Computed values

With r²SCAN+rVV10, we obtain for the reaction Si-H* + MoO2Cl2 → Si-(MoO2Cl2·H)* on Si0.5Ge0.5(100)-(2×1), with one H on each dimer atom (1.22 nm² cell) (remark: one random arrangement of the alloy) a dTS(H–Mo) of the bond formed in the reaction of 1.87 Å, a dTS(O–Si) of the bond formed in the reaction of 1.98 Å, a dTS(Si–H) of the bond cleaved in the reaction of 1.63 Å and a lower limit on the imaginary-mode wavenumber at the TS of 90 cm⁻¹.